DFT results

r2SCAN predicts that N on O's site with added F near the interface of amorphous SiO2 on amorphous InGaZnO4 (model 2) (3.5 Å into the amorphous InGaZnO4 from interface 1) (remark: one site in one model; one charge is only metastable; the glass itself may hold the carrier; includes a wider rearrangement of the stack; an unsure charge correction; the same calculation in HSE06 missed its lab check) has a thermodynamic charge-state transition energy (+6/+4) measured from the valence band top of amorphous InGaZnO4 of -0.23 eV and a thermodynamic charge-state transition energy (+4/+3) measured from the valence band top of amorphous InGaZnO4 of 1.83 eV.

RPBE//rev-vdW-DF2 predicts that the elementary step N2H4(ad) → NH2NH(ad) + H(ad) on acac-modified Ir(111) (ligand density 3.1 nm⁻²) (1.61 nm² cell, acac: acetylacetonate) (remark: the layer has a lower arrangement that the search missed; the barrier may be too high, as the path starts above the reactants' lowest state; the search may have missed a lower arrangement of the layer; any barrier to entering the layer is left out) has a transition-state energy referenced to the vapour-phase reactant of 1.09 eV.

PBEsol on HSE06 geometries predicts that the La_Hf-W_Hf associate in HZO [Pc] (polar orthorhombic phase, Hf and Zr in alternate (001) planes, charge -2, spin 3/2, about C1 symmetry, nucleus: W with 6 O at 2.07 to 2.19 Å, part of the defect and with the most spin) has a site spin magnetisation (Voronoi-cell integration) of 1.971 electrons.

HSE06 ΔSCF on r2SCAN+rVV10 geometries predicts that an I atom (bonded to 2 Hf of the surface) of reacted SiI4 (split into I3Si (on Hf and O) and I (on Hf)) on clean monoclinic HfO2(-111) surface (coverage = 0.76/nm2) (remark: not checked against measurements; other products may be lower) has a ΔBE(I 3d5/2) vs. I bonded to Si in SiI4(g) of -2.57 eV.

TASK on r2SCAN geometries gives BN in the cubic F-43m structure with 3.12% of the B atoms replaced by Ge (2.7×10²¹ cm⁻³) (non-SOC calculation, ordered array of neutral impurities, host at its undoped r2SCAN lattice constants) (remark: the same calculation in HSE06 missed its lab check) a theoretical band gap change of the undoped host at the same electron concentration in a jellium background of -0.060 eV, an optical mass of the pristine host at the same free-electron density with compensating jellium of 0.418 m_e and an intraband plasma frequency of the pure host at equal electron doping with a homogeneous neutralizing background of 2.96 eV.

HSE06 predicts that interstitial N in MgZn7Se8 [F-43m] (an ordered alloy) (remark: a lower state may be missing; the host's gap may be too narrow; this method missed its lab check) has an ε(+/0) − Ev of 0.62 eV, an Ec − ε(+/0) of 1.88 eV, an ε(0/-) − Ev of 1.68 eV and an Ec − ε(0/-) of 0.81 eV.

r2SCAN+rVV10 gives SiH2I2 adsorbed on fluorinated rutile TiO2(110), with 5.2 terminal F and 5.2 bridging F per nm² (coverage 0.87 per nm², reacted: split into SiHF2I (with F2 from the surface, unbound) and HI (unbound), 1 Si-H and 1 I-Si bonds opened and 1 I-H bond formed) (remark: not checked against measurements; electrons probably enter the slab's conduction band, so it's sensitive to the cell and method; depends on the slab's thickness; the surface is metastable, as it has a lower form; other products may be lower) a reactive adsorption energy E_ads vs. gas-phase adsorbate (more negative = stronger binding) of -1.90 eV.

HSE06 on r2SCAN+rVV10 geometries gives a bilayer of GaSe-type GaInS2 (S-Ga-In-S from the bottom) on GaSe in AbbA CaaC stacking (registry given bottom first, anions in caps, strained to a shared lattice constant a) (remark: not checked against measurements) a VBM energy at 0.14 of the way from Γ to K, with the vacuum level above the slab set to zero of -6.566 eV, a contribution of layer 1 from the bottom to the valence band maximum of 72 %, a contribution of layer 2 from the bottom to the valence band maximum of 28 %, a conduction band minimum at Γ relative to the top vacuum level of -4.305 eV, a layer 1 contribution to the CBM (layers counted from the bottom) of 10 % and a layer 2 contribution to the CBM (layers counted from the bottom) of 90 %.